Simulation summary

Pd2CoSe2 (space group Ibam, No. 72); DFT-r2SCAN; formation energy: -0.25 eV/atom
IGZO (space group P2/m, No. 10), Li substitutional on Zn neighboring an In monovacancy (Li_Zn–V_In), chemically ordered alloy; DFT-HSE06 (remark: Li_Zn–v_In(0) can rearrange into a lower defect; the host may rearrange around Li_Zn–v_In(0); the host may rearrange around Li_Zn–v_In(-1); Li_Zn–v_In can rearrange into a lower defect); transition level above valence band (0/-1): 0.99 eV; transition level below conduction band (0/-1): 1.99 eV
C6H12O2 (space group P-1), H vacancy, site 2i at 0.13 0.22 0.2, in equilibrium with the phases into which the crystal would decompose; r2SCAN+rVV10 with HSE06 band edges; formation energy with Fermi level at valence band top (charge +1): 0.01 eV; formation energy with Fermi level at valence band top (charge 0): 1.70 eV; formation energy with Fermi level at valence band top (charge -1): 8.11 eV
MgCd7Te8 (space group F-43m), Fe on Mg's site, in the growth that favours it most; r2SCAN+rVV10 with HSE06 band edges; formation energy with Fermi level at valence band top (charge +1): 0.00 eV; formation energy with Fermi level at valence band top (charge 0): 0.48 eV; formation energy with Fermi level at valence band top (charge -1): 2.17 eV
Li4BaZn3F12 (space group R32); DFT-r2SCAN; nearest neighbours (Li–F): 1.78 Å; nearest neighbours (Zn–F): 2.00 Å; nearest neighbours (Ba–F): 2.62 Å
GeSe2F5 (space group C2/m), (010) surface, ending in GeSe2F5 over GeSe2F5; r2SCAN+rVV10; work function: 7.22 eV
Cd2SiAs4 (space group Pnma, No. 62), Sn substitutional on As (Sn_As), Wyckoff 4c, x = 0.11, y = 0.25, z = 0.43, in the chemical potential limit that most favors the defect; r2SCAN with HSE06 band edges; formation energy with Fermi level in mid gap: 0.70 eV
BaZnBO3F (space group P-6, No. 174), N substitutional on O (N_O); r2SCAN with HSE06 band edges; unpaired electrons (charge +1): 0.00; unpaired electrons (charge 0): 1; unpaired electrons (charge -1): 0.00
(110)-oriented Al8Ni2Ca surface (space group Pbam, No. 55), Al-terminated, with Al beneath; DFT-r2SCAN; work function: 3.69 eV
(10-11)-oriented TbRbSe2 surface (space group R-3m, No. 166), terminated by a half layer of Rb, with Se beneath, from the bulk band edges; DFT-HSE06 (remark: 4f levels left out); electron affinity: 2.00 eV
Ru3TiO8 (space group Immm, No. 71), dilute B substitutional on O (B_O); DFT-r2SCAN; heat of solution at saturation: 5.55 eV; change of volume: 3.4 Å³ per solute atom
(111)-oriented Cu3Ba2LiO6 surface (space group Fmmm, No. 69), O-terminated, with LiCu2O3 beneath; DFT-r2SCAN; filled surface states above valence top: 0.25 eV; tensile surface stress averaged over directions: 0.2 N/m
silver zinc phosphate (space group P21/c, No. 14), H in an interstitial position (H_i); r2SCAN with HSE06 band edges; transition level above valence band (+1/-1): 2.68 eV; transition level below conduction band (+1/-1): 0.91 eV
AgCaP (space group P-62m, No. 189), P self-interstitial (P_i); r2SCAN with HSE06 band edges (remark: further charges may be stable); transition level above valence band (0/-1): 0.02 eV; transition level below conduction band (0/-1): 0.13 eV
(100)-oriented ordered TiGe1.5Si0.5 surface (space group Pmma, No. 51), Ti2Ge3Si-terminated, with Ti2Ge3Si beneath; DFT-r2SCAN; tensile surface stress averaged over directions: 2.6 N/m
Bi4Au3Sm3 (space group I-43d, No. 220), Zr substitutional on Sm (Zr_Sm), growth conditions giving the lowest defect formation energy; r2SCAN+rVV10 with HSE06 band edges; formation energy with Fermi level in mid gap: 0.70 eV